{"compound": "CdBa₃Ge₄Si", "space_group": "Cm", "method": "PET-MAD-S 1.6 (machine-learned potential)", "Hill shear modulus [GPa]": 25.68, "aggregate Young's modulus Y (VRH) [GPa]": 64.37, "largest normal-mode wavenumber at the simulation cell's Brillouin-zone center [cm^-1]": 272.5}
{"compound": "AlGa₄Sb₂As₃", "space_group": "Cm", "method": "MACE-MPA-0 (machine-learned potential)", "Hill shear modulus [GPa]": 28.46, "aggregate Young's modulus Y (VRH) [GPa]": 72.79, "largest normal-mode wavenumber at the simulation cell's Brillouin-zone center [cm^-1]": 322.8, "Ga₄AlSb₅–Ga₄AlAs₅ mixing energy (Imm2 endmembers as reference) [meV per atom]": 18.89, "νH": 0.279, "Vickers hardness predicted by an empirical model [GPa]": 4.298}
{"compound": "Ga₄Li₃NaS₈", "space_group": "P4̄", "method": "PET-MAD-S 1.6 (machine-learned potential)", "Hill shear modulus [GPa]": 19.14, "aggregate Young's modulus Y (VRH) [GPa]": 50.26, "largest normal-mode wavenumber at the simulation cell's Brillouin-zone center [cm^-1]": 376.6, "νH": 0.313, "polycrystalline longitudinal sound velocity [km/s]": 4.948, "S-wave velocity of the polycrystalline material [km/s]": 2.582}
{"compound": "NaKH2", "space_group": "P4/mmm", "method": "MACE-MPA-0 (machine-learned potential)", "Hill shear modulus [GPa]": 14.22, "aggregate Young's modulus Y (VRH) [GPa]": 34.53, "single-crystal elastic constant C11 [GPa]": 37.69, "single-crystal elastic constant C12 [GPa]": 15.55, "single-crystal elastic constant C13 [GPa]": 8.74, "single-crystal elastic constant C33 [GPa]": 39.88}
{"compound": "ordered PtGe₀.₅Si₀.₅", "space_group": "Pmn2₁", "method": "MACE-MPA-0 (machine-learned potential)", "Hill shear modulus [GPa]": 53.78, "aggregate Young's modulus Y (VRH) [GPa]": 146.0}
{"compound": "Ge₃N₄", "space_group": "I4̄3d", "method": "MACE-MPA-0 (machine-learned potential)", "Hill shear modulus [GPa]": 90.08, "aggregate Young's modulus Y (VRH) [GPa]": 231.7, "single-crystal elastic constant C11 [GPa]": 253.1, "single-crystal elastic constant C12 [GPa]": 143.9, "single-crystal elastic constant C44 [GPa]": 126.0, "νH": 0.286, "experimental value": "Ge3N4 (γ, spinel, Fd-3m): shear modulus = 141 GPa (nanoindentation)"}
{"compound": "Al5GaN4P2", "space_group": "P31m", "method": "PET-OMat-S (machine-learned potential)", "Hill shear modulus [GPa]": 76.24, "aggregate Young's modulus Y (VRH) [GPa]": 191.4, "single-crystal elastic constant C11 [GPa]": 238.5, "single-crystal elastic constant C12 [GPa]": 82.28, "single-crystal elastic constant C13 [GPa]": 68.21, "single-crystal elastic constant C33 [GPa]": 258.2}
{"compound": "NiPtCoFe", "space_group": "Pmmm", "method": "SevenNet-0 (machine-learned potential)", "Hill shear modulus [GPa]": 42.71, "aggregate Young's modulus Y (VRH) [GPa]": 113.5, "νH": 0.329}
{"compound": "NiPdCo", "space_group": "I4mm", "method": "PET-OMat-S (machine-learned potential)", "Hill shear modulus [GPa]": 81.57, "aggregate Young's modulus Y (VRH) [GPa]": 212.4, "single-crystal elastic constant C11 [GPa]": 316.5, "single-crystal elastic constant C12 [GPa]": 85.11, "single-crystal elastic constant C13 [GPa]": 142.5, "single-crystal elastic constant C33 [GPa]": 234.9}
{"compound": "ZnHgCdS₃", "space_group": "Cm", "method": "Stillinger-Weber (force field)", "Hill shear modulus [GPa]": 26.81, "aggregate Young's modulus Y (VRH) [GPa]": 71.06, "νH": 0.325, "polycrystalline longitudinal sound velocity [km/s]": 4.267, "S-wave velocity of the polycrystalline material [km/s]": 2.172, "θD from elastic constants [K]": 254.4}
{"compound": "Ga₂NP", "space_group": "Pmn2₁", "method": "MACE-MPA-0 (machine-learned potential)", "Hill shear modulus [GPa]": 36.10, "aggregate Young's modulus Y (VRH) [GPa]": 91.30, "νH": 0.265, "Vickers hardness predicted by an empirical model [GPa]": 5.451, "polycrystalline longitudinal sound velocity [km/s]": 4.860, "S-wave velocity of the polycrystalline material [km/s]": 2.750}
{"compound": "Ga₃In₂PAs₄", "space_group": "I4̄m2", "method": "GGA-PBEsol", "Hill shear modulus [GPa]": 36.29, "aggregate Young's modulus Y (VRH) [GPa]": 91.87, "single-crystal elastic constant C11 [GPa]": 120.7, "single-crystal elastic constant C12 [GPa]": 25.64, "single-crystal elastic constant C13 [GPa]": 49.04}
{"compound": "Ir₂RuWO₈", "space_group": "P2/m", "method": "PET-OMat-S (machine-learned potential)", "Hill shear modulus [GPa]": 96.61, "aggregate Young's modulus Y (VRH) [GPa]": 257.3, "largest normal-mode wavenumber at the simulation cell's Brillouin-zone center [cm^-1]": 723.4, "WRu₃O₈–WIr₃O₈ mixing energy (P2/m endmembers as reference) [meV per atom]": -8.521}
{"compound": "CuNi₂Ru₂", "space_group": "C2/m", "method": "PET-OMat-S (machine-learned potential)", "Hill shear modulus [GPa]": 98.21, "aggregate Young's modulus Y (VRH) [GPa]": 254.0}
{"compound": "AlGa₃In₂P₆", "space_group": "Pm", "method": "PET-OMat-S (machine-learned potential)", "Hill shear modulus [GPa]": 40.24, "aggregate Young's modulus Y (VRH) [GPa]": 101.2, "largest normal-mode wavenumber at the simulation cell's Brillouin-zone center [cm^-1]": 412.7, "Ga₅AlP₆–In₅AlP₆ mixing energy (Pm endmembers as reference) [meV per atom]": 15.51, "νH": 0.258, "Vickers hardness predicted by an empirical model [GPa]": 6.076}
{"compound": "GeC₃Si₁₂", "space_group": "I4̄m2", "method": "PET-MAD-S 1.6 (machine-learned potential)", "Hill shear modulus [GPa]": 71.28, "aggregate Young's modulus Y (VRH) [GPa]": 176.7, "largest normal-mode wavenumber at the simulation cell's Brillouin-zone center [cm^-1]": 686.4, "GeSi₃–CSi₃ mixing energy (P4̄m2 endmembers as reference) [meV per atom]": 74.67}
{"compound": "BPS₄", "space_group": "I4̄", "method": "DFT-LDA", "Hill shear modulus [GPa]": 31.27, "aggregate Young's modulus Y (VRH) [GPa]": 76.47, "single-crystal elastic constant C11 [GPa]": 88.15, "single-crystal elastic constant C12 [GPa]": -0.95, "single-crystal elastic constant C13 [GPa]": 45.53, "single-crystal elastic constant C33 [GPa]": 79.71}
{"compound": "Sn₃S₂Se₄", "space_group": "P3m1", "method": "PBE+D3(BJ)", "Hill shear modulus [GPa]": 21.07, "aggregate Young's modulus Y (VRH) [GPa]": 52.70, "single-crystal elastic constant C11 [GPa]": 110.6, "single-crystal elastic constant C12 [GPa]": 30.22}
{"compound": "Al₄Ru₃Ni", "space_group": "Im3̄m", "method": "PET-OMat-S (machine-learned potential)", "Hill shear modulus [GPa]": 105.1, "aggregate Young's modulus Y (VRH) [GPa]": 265.9, "largest normal-mode wavenumber at the simulation cell's Brillouin-zone center [cm^-1]": 366.9, "RuAl–NiAl mixing energy (Pm3̄m endmembers as reference) [meV per atom]": -52.42, "νH": 0.265, "polycrystalline longitudinal sound velocity [km/s]": 6.663}
{"compound": "Ti₂NiCoCa₆O₁₂", "space_group": "R32", "method": "rigid-ion Morse (force field)", "Hill shear modulus [GPa]": 57.95, "aggregate Young's modulus Y (VRH) [GPa]": 148.8, "largest normal-mode wavenumber at the simulation cell's Brillouin-zone center [cm^-1]": 800.5, "Ca₃NiTiO₆–Ca₃CoTiO₆ mixing energy (R3̄c endmembers as reference) [meV per atom]": 0.056, "νH": 0.284, "polycrystalline longitudinal sound velocity [km/s]": 6.922}
{"compound": "HgZn₅S₄Se₂", "space_group": "Cm", "method": "Stillinger-Weber (force field)", "Hill shear modulus [GPa]": 29.75, "aggregate Young's modulus Y (VRH) [GPa]": 79.23, "largest normal-mode wavenumber at the simulation cell's Brillouin-zone center [cm^-1]": 444.9, "Hg₃S₂Se–Zn₃S₂Se mixing energy (Cm endmembers as reference) [meV per atom]": 3.366}
{"compound": "ordered HgSe₀.₂₅S₀.₇₅", "space_group": "P4̄3m", "method": "Stillinger-Weber (force field)", "Hill shear modulus [GPa]": 22.68, "aggregate Young's modulus Y (VRH) [GPa]": 60.82, "HgSe–HgS mixing energy (F4̄3m endmembers as reference) [meV per atom]": 2.905, "νH": 0.341, "polycrystalline longitudinal sound velocity [km/s]": 3.460, "S-wave velocity of the polycrystalline material [km/s]": 1.699}
{"compound": "NiTi₃O₆", "space_group": "R3", "method": "GGA-PBE", "Hill shear modulus [GPa]": 32.39, "aggregate Young's modulus Y (VRH) [GPa]": 91.97, "single-crystal elastic constant C11 [GPa]": 290.2, "single-crystal elastic constant C12 [GPa]": 169.3}
{"compound": "SnSi₂CGe₂", "space_group": "Imm2", "method": "PET-OMat-S (machine-learned potential)", "Hill shear modulus [GPa]": 55.03, "aggregate Young's modulus Y (VRH) [GPa]": 135.5, "νH": 0.231, "Vickers hardness predicted by an empirical model [GPa]": 8.309, "polycrystalline longitudinal sound velocity [km/s]": 5.783, "S-wave velocity of the polycrystalline material [km/s]": 3.420}